DFT results

compound  symmetry  case  functional  remark  energy of substitution [eV]
Pt2 Te3  No. 12  substitutional bismuth impurity at the platinum site (next to 6 Te), 1 in 12  r2SCAN-L  doubtful: it includes the strain energy of another functional's geometry  1.51
Al8 Mo3  No. 12  substitutional lead impurity at the aluminum site (site 4 of 4), 1 in 24  SOGGA11  doubtful: it includes the strain energy of another functional's geometry  2.75
Cs2TlTiBr6  I4/mmm  Cl substituting for Br, 1 in 18  r²SCAN  doubtful: it includes the strain energy of another functional's geometry  -0.43
Al4 Ca1  No. 139  substitutional cadmium impurity at the calcium site, 1 in 9  AM05  doubtful: it includes the strain energy of another functional's geometry  2.03
strontium metasilicate  No. 33  substitutional antimony impurity at the silicon site, 1 in 8  MACE-MPA-0 (machine-learned potential)  -  6.05
Heusler MnCo2Si  -  substitutional gold impurity at the manganese site, 1 in 8  GGA-PBEsol  -  2.24
Al4 Co3 Ni1  No. 123  substitutional copper impurity at the cobalt site (site 2 of 2), 1 in 12  r²SCAN  doubtful: it includes the strain energy of another functional's geometry  0.67
Al2 Ga4 P3 Sb3  No. 6  substitutional boron impurity at the gallium site (next to 1 P and 3 Sb), 1 in 8  LDA  doubtful: it includes the strain energy of another functional's geometry  1.06